First-principles data

Compound & Case & Theory & Remark & Result \\
\hline
a-SiO2 with 2.1 OSiMe3/nm² and 2.1 OH/nm² & etch step (*O)3Si(OSi(CH3)3) + HCl(g) → (*O)2SiCl(OSi(CH3)3) + *OH (HCl breaking the Si-O back bond), initial coordination shell of the reacting Si: 4 O at 1.59, 1.61, 1.65 and 1.65 Å, scissile bond 1.65 Å, supercell area 1.45 nm² & rev-vdW-DF2//r2SCAN+rVV10 & r2SCAN+rVV10 missed its lab check on barriers; one patch of a glass that a learned potential made; one site of one small amorphous model & activation energy Ea with respect to the adsorbed reactant state 1.49 eV; transition-state energy relative to the separated reactants 1.13 eV; Ea,rev 2.05 eV \\
Si(100)-2×1 slab with one NH2 on every dimer atom on one side of the row and one H on every dimer atom on the other & reaction N-H* + Si2Cl6 → N-Si(SiCl3)Cl2* + HCl (first ligand exchange; SiCl3 = trichlorosilyl), 1.18 nm² supercell & HSE06-D3(BJ)//r2SCAN+rVV10 & r2SCAN+rVV10 missed its lab check on barriers & reaction barrier with respect to the adsorbed initial state 0.26 eV; transition-state energy relative to the separated reactants -0.60 eV; Ea,rev (from adsorbed products) 0.63 eV; effective barrier with desorption included (largest climb from any state to a later one along the reaction path) 0.81 eV \\
otherwise hydrogen-terminated Ge(001) 2x1 surface & reaction SiCl4(g) → SiCl3* + Cl* (dissociative adsorption) at the two atoms of one dimer (bare Ge and bare Ge), 2.56 nm² surface cell & RPBE//r2SCAN+rVV10 & r2SCAN+rVV10 missed its lab check on barriers & energy barrier measured from the adsorbed state 0.57 eV; transition-state energy relative to the separated reactants 0.86 eV; Ea,rev 1.57 eV; overall energy barrier (largest rise from any state to a later one) 0.86 eV \\
amorphous Si3N4 with 4.3 NH2 and 4.3 NH per 100 Å² of surface & reaction N-H* + MoO2(acac)2 → N-MoO2(acac)* + Hacac (MoO2(acac)2 = bis(acetylacetonato)dioxomolybdenum) at a full inhibitor layer of acetylacetone (enol) (bound by Hacac + NH2* → C5H7O2* + NH3; 3.4 per nm²), less one molecule per cell,, 1.16 nm² supercell & optB88-vdW//r2SCAN+rVV10 & not checked against measurements; crowded by its periodic images; its edge-sharing tetrahedra may be unusually reactive; one patch of a glass that a learned potential made; the slab has a lower form & reaction barrier from the adsorbed state 2.07 eV \\
pristine Mo(110) & reaction BuNH2 → C4H10N* + H* (by N-H scission; BuNH2 = butylamine), 1.12 nm² supercell & RPBE//r2SCAN+rVV10 & r2SCAN+rVV10 missed its lab check on barriers & reaction barrier from the adsorbed state 0.96 eV; transition-state energy relative to the separated reactants 0.59 eV \\
bare amorphous HfO2 & ligand transfer O* + CCl4 → O-CCl3* + Cl*, which hands Cl to a top Hf atom (originally bonded to 5 O), 1.19 nm² cell & rev-vdW-DF2//r2SCAN+rVV10 & not checked against measurements; a lower path may exist; one patch of a glass that a learned potential made & energy barrier from the adsorbed state 0.62 eV; transition-state energy relative to the separated reactants -0.10 eV; reverse reaction barrier 1.59 eV; overall barrier (largest rise from any state to a later one) 0.62 eV \\
Si(110) with H termination away from the reaction site & reaction Cl* + H* → HCl(g) (recombinative desorption) at two bonded surface atoms (Si-Cl and Ge-H), 1.25 nm² surface cell & HSE06-D3(BJ)//r2SCAN+rVV10 with a CCSD(T) cluster correction & r2SCAN+rVV10 missed its lab check on barriers & energy barrier 2.57 eV; activation energy of the reverse reaction starting from the adsorbed products 0.14 eV; overall reaction barrier, maximum energy rise from any state to a subsequent state, including product desorption 2.69 eV \\
Cu2O(100) with 5.6 bridging OH per nm² (a model of copper's native oxide) & reaction SiMe2(NMe2)2 → SiMe2(NMe2)* + NMe2* (with further changes of bonds; SiMe2(NMe2)2 = bis(dimethylamino)dimethylsilane), 1.43 nm² cell & optB88-vdW//r2SCAN+rVV10 & r2SCAN+rVV10 missed its lab check on barriers; the saddle covers only part of the step & reaction barrier from the adsorbed state 1.59 eV; transition-state energy relative to the separated reactants 0.49 eV \\
pristine Cu(111) & reaction EtOH → C2H5O* + H* (by C-H scission; EtOH = ethanol), 0.88 nm² supercell & RPBE//r2SCAN+rVV10 & r2SCAN+rVV10 missed its lab check on barriers & reaction barrier from the adsorbed state 1.41 eV; transition-state energy relative to the separated reactants 1.62 eV \\
GaAs(110), with one OH on each top Ga and one H on each top As & etch step *Ga + *AsH + HF(g) + HF(g) → *Ga-F + *AsH-H + HF(g) (HF splitting its H-F bond over Ga and AsH, with a second HF as the proton's relay), 1.35 nm² surface cell & rev-vdW-DF2//r2SCAN+rVV10 & not checked against measurements; the surface is metastable, as it has a lower form & energy barrier from the adsorbed state 2.33 eV; transition-state energy relative to the separated reactants 0.60 eV; reverse barrier from an intermediate 0.85 eV \\
a-Al2O3 (7.2 OH/nm²) & reaction O-H* + AlMe3 → O-AlMe2* + CH4 (AlMe3 = trimethylaluminium), 1.11 nm² supercell & ωB97M-V//r2SCAN+rVV10 & r2SCAN+rVV10 missed its lab check on barriers; a lower path may exist; includes a surface proton's move; one patch of a glass that a learned potential made; the slab has a lower form & reaction barrier from the adsorbed state 0.56 eV \\
wurtzite CoO(0001) with 5.7 bridging OH per nm² (a model of cobalt's native oxide) & reaction MoCl5 → MoCl4* + Cl* at a full inhibitor layer of acetic acid (bound by AcOH + OH* → C2H3O2* + H2O; 5.7 per nm²), 1.40 nm² cell & rev-vdW-DF2//r2SCAN+rVV10 & not checked against measurements; a higher saddle may lie on the way; from a constrained structure, not a true saddle; its electronic state is in doubt; the adsorbed precursor is ionized, so this holds only at about one per cell; the constraint may raise the top; this method nearly closes the oxide's gap & reaction barrier from the adsorbed state 2.90 eV \\